| crystal | space group | system | functional | remark | result |
|---|---|---|---|---|---|
| rutile ZnF2 | P42/mnm | S on F's site | HSE06 | further charges may be stable | (+3/0) level relative to the valence band maximum 1.86 eV; (+3/0) level's depth below the conduction band minimum 4.30 eV; (0/-1) level relative to the valence band maximum 3.58 eV; (0/-1) level's depth below the conduction band minimum 2.57 eV |
| ordered CdTe0.5Se0.5 | I-42d, #122 | V_Te center | DD-RSH-CAM | further charges may be stable | (+2/0) level relative to the valence band maximum 1.32 eV; (+2/0) level's depth below the conduction band minimum 0.57 eV |
| LiNbO3-type MgSnO3 | - | Al_Mg center | HSE06 | - | (+1/0) level relative to the valence band maximum 4.10 eV; (+1/0) level's depth below the conduction band minimum 0.04 eV |
| BaZnF4 | Cmc21 | K on Ba's site | r2SCAN with HSE06 band edges | further charges may be stable | (0/-1) level relative to the valence band maximum 1.86 eV; (0/-1) level's depth below the conduction band minimum 5.28 eV |
| Ag2B2SeS3 | C2 | S vacancy, site 4c at 0.26 0.22 0.35 | r2SCAN with HSE06 band edges | - | (+2/0) level relative to the valence band maximum 0.83 eV; (+2/0) level's depth below the conduction band minimum 1.91 eV; (0/-1) level relative to the valence band maximum 2.01 eV; (0/-1) level's depth below the conduction band minimum 0.73 eV; (-1/-2) level relative to the valence band maximum 2.30 eV; (-1/-2) level's depth below the conduction band minimum 0.44 eV |
| monoclinic LaTaO4 | - | F_O center, 4e (0.16, -0.01, 0.14) | HSE06 | further charges may be stable | (+1/0) level relative to the valence band maximum 5.03 eV; (+1/0) level's depth below the conduction band minimum 0.00 eV |
| α-Al2O3 | - | Ti_Al-Ge_Al complex | PBE0 | - | (+2/+1) level relative to the valence band maximum 3.99 eV; (+1/-1) level relative to the valence band maximum 5.94 eV; (-1/-2) level relative to the valence band maximum 7.09 eV |
| bromellite (BeO) | - | V_Be-F_O complex | HSE06 | - | (+2/+1) level relative to the valence band maximum 0.22 eV; (+2/+1) level's depth below the conduction band minimum 9.36 eV; (+1/0) level relative to the valence band maximum 1.16 eV; (+1/0) level's depth below the conduction band minimum 8.41 eV; (0/-1) level relative to the valence band maximum 1.78 eV; (0/-1) level's depth below the conduction band minimum 7.79 eV |
| Y2Mo3O12 | Pba2, #32 | H_i center | r2SCAN with HSE06 band edges | - | (+1/0) level relative to the valence band maximum 4.15 eV; (+1/0) level's depth below the conduction band minimum 0.89 eV; (0/-1) level relative to the valence band maximum 4.43 eV; (0/-1) level's depth below the conduction band minimum 0.60 eV |
| tuite (Ca3(PO4)2) | - | Mg_Ca center, 3a (0, 0, 0) | r2SCAN with HSE06 band edges | - | (0/-4) level relative to the valence band maximum 6.59 eV; (0/-4) level's depth below the conduction band minimum 0.90 eV |
| Ca2HfZrO6 | P21/c, #14 | V_Hf center | r2SCAN with HSE06 band edges | - | (+4/+3) level relative to the valence band maximum 0.33 eV; (+4/+3) level's depth below the conduction band minimum 5.53 eV; (0/-4) level relative to the valence band maximum 1.79 eV; (0/-4) level's depth below the conduction band minimum 4.06 eV |
| scheelite LuNbO4 | - | V_O center | HSE06 | further charges may be stable | (+2/+1) level relative to the valence band maximum 3.32 eV; (+2/+1) level's depth below the conduction band minimum 2.03 eV; (+1/0) level relative to the valence band maximum 4.09 eV; (+1/0) level's depth below the conduction band minimum 1.26 eV |
| α-quartz-type GaAsO4 | P3121, #152 | Cr_Ga center | HSE06 | - | (+2/+1) level relative to the valence band maximum 0.48 eV; (+2/+1) level's depth below the conduction band minimum 4.93 eV; (+1/0) level relative to the valence band maximum 2.69 eV; (+1/0) level's depth below the conduction band minimum 2.71 eV; (0/-1) level relative to the valence band maximum 5.10 eV; (0/-1) level's depth below the conduction band minimum 0.30 eV |
| As2SeS2 | P21/c | S vacancy, site 4e at 0.37 0.63 0.38 | DD-RSH-CAM | further charges may be stable | (+2/0) level relative to the valence band maximum 0.58 eV; (+2/0) level's depth below the conduction band minimum 1.37 eV |
| Ca2ZnO3 | Cmc21, #36 | H_i center | HSE06 | - | (+1/-1) level relative to the valence band maximum 3.38 eV; (+1/-1) level's depth below the conduction band minimum 0.69 eV |
| Rb2NaAl6F21 | C2, #5 | V_F center, Wyck. 4c, x/a = 0.14, y/b = 0.72, z/c = 0.12 | DD-RSH-CAM | By its imaginary polar vibration the perfect crystal would distort at 0 K, and these numbers are for the undistorted form | (+1/0) level relative to the valence band maximum 10.97 eV; (+1/0) level's depth below the conduction band minimum 3.60 eV; (0/-1) level relative to the valence band maximum 11.95 eV; (0/-1) level's depth below the conduction band minimum 2.63 eV |
| trigonal HfMo2O8 | P-31c, #163 | Nb_Mo center | r2SCAN+rVV10 with HSE06 band edges | - | (+3/+2) level relative to the valence band maximum 0.06 eV; (+3/+2) level's depth below the conduction band minimum 4.61 eV; (+2/+1) level relative to the valence band maximum 1.35 eV; (+2/+1) level's depth below the conduction band minimum 3.31 eV; (+1/-1) level relative to the valence band maximum 1.54 eV; (+1/-1) level's depth below the conduction band minimum 3.13 eV |
| Ba2Si3O8 | P21/c | interstitial H | HSE06 | - | (+1/-1) level relative to the valence band maximum 4.24 eV; (+1/-1) level's depth below the conduction band minimum 2.06 eV |
| B3 AlSb | - | Sb_Al center | HSE06 | - | (+2/+1) level relative to the valence band maximum 0.56 eV; (+2/+1) level's depth below the conduction band minimum 1.20 eV; (+1/0) level relative to the valence band maximum 0.98 eV; (+1/0) level's depth below the conduction band minimum 0.78 eV |
| CsNO2 | P3121, #152 | Cl_O center | DD-RSH-CAM | - | (+1/0) level relative to the valence band maximum 2.06 eV; (+1/0) level's depth below the conduction band minimum 5.64 eV |
| BaAgScSe3 | P21/m, #11 | Ba_Ag center | r2SCAN+rVV10 with HSE06 band edges | - | (+1/0) level relative to the valence band maximum 1.39 eV; (+1/0) level's depth below the conduction band minimum 0.03 eV |
| La2GaN3 | C2/c, #15 | Mg_Ga center | DD-RSH-CAM | further charges may be stable | (0/-1) level relative to the valence band maximum 0.39 eV; (0/-1) level's depth below the conduction band minimum 2.33 eV |
| Sr2MgSb2 | Cmc21 | La on Sr's site, site 4a at 0 0.03 0 | HSE06 | - | (+1/0) level relative to the valence band maximum 1.34 eV; (+1/0) level's depth below the conduction band minimum 0.02 eV |
| dolomite-type MgSn(BO3)2 | - | Li_Mg center | r2SCAN with HSE06 band edges | further charges may be stable | (0/-1) level relative to the valence band maximum 1.47 eV; (0/-1) level's depth below the conduction band minimum 4.37 eV |